## HfZrSe₁₀, 2D form, +1% biaxial strain in its plane
r²SCAN+SOC results
energy relative to the unstrained cell: 1.873 meV/atom
mean in-plane stress, positive in tension: 0.810 N/m

## In₃PAs₂ in P3m1, +1.5% biaxial strain in the (0001) plane
PBE results
energy relative to the unstrained cell: 3.794 meV/atom
mean in-plane stress, positive in tension: 1.561 GPa

## Li2TaNbO6 in R3, +0.75% shear strain between [11-20] and [0001]
PET-MAD-S 1.6 (machine-learned potential) results
energy relative to the unstrained cell: 0.098 meV/atom
shear stress: 0.470 GPa

## MgAgSb in F-43m, +2.4% biaxial strain in the (001) plane, other dimensions held
MACE-MPA-0 (machine-learned potential) results
energy relative to the unstrained cell: 9.076 meV/atom
mean in-plane stress, positive in tension: 2.406 GPa